DFT results

Sc4CN [P2/m] / r²SCAN / density of states within about 0.4 eV of the Fermi level 0.693 states/eV per atom
MoN2 [P-6m2], As substituting for N, 1 in 36 / r²SCAN / substitution energy 3.73 eV
RuRhZnSn [F-43m] / optB86b-vdW / density of states within about 0.4 eV of the Fermi level 0.364 states/eV per atom
Li5CuO4 [C2/m] / HISS (remark: doubtful) / calculated widest gap near the Fermi level 3.356 eV
Cd5S3SeTe [Imm2], (1 0 0) surface, slab thickness = 8.5 Å / HSE06 / mean distance to the nearest neighbour 2.540 Å / distance between the film's outermost nuclei 7.537 Å / shortest distance between two atoms 2.483 Å
Li2NiO6I [R3], copper substituting for nickel, 1/4 substitution / vdW-DF2 (remark: doubtful: it includes the strain energy of another functional's geometry) / substitution energy 1.08 eV
GeCu2O4 [Fddd], phosphorus substituting for germanium, 1/4 substitution / PBEsol (remark: not the ground state) / density of states within about 0.4 eV of the Fermi level 0.270 states/eV per atom / spin polarisation near the Fermi level -35.84 % / net spin moment of the cell 6.843 μB / largest spin moment on one atom 0.557 μB
GeC [P63/mmc], neutral He interstitial, 36-atom cell / GW (G0W0@PBE) / calculated widest gap near the Fermi level 0.226 eV / calculated gap between filled and empty levels 0.226 eV
FeCoNi3 [I4mm], (1 1 0) surface, slab thickness = 5.2 Å / HISS (remark: doubtful: the cells may be in different spin or electronic states, so their differences needn't come from the stated change) / work function 4.23 eV
HgZn3S3Te [P3m1], phosphorus substituting for tellurium, 1/4 substitution / HSE12s / calculated gap between filled and empty levels 0.000 eV
Sn (tin) [P6_3/mmc], (0001) surface, 22.7-Å-thick slab passivated with hydrogen / WC / density of states within about 0.2 eV of the Fermi level 0.028 states/eV per atom
SnAsTe3 [R3m], sheet, number of layers: 1 / LDA / work function 5.13 eV